Calculated properties

Compound, System, Theory, Shortest centre–ligand Y–N bond distance [Å], Longest Y–N distance from the central atom to a ligand [Å], Smallest angle subtended at yttrium by two bonded nitrogen atoms [deg], θ_max(N–Y–N) [deg]
gaseous Y(NH2)(NEtMe)2⁻, "doublet, anion of: amidobis(ethylmethylamido)yttrium", ωB97X-D3(BJ), 2.195, 2.210, 107, 110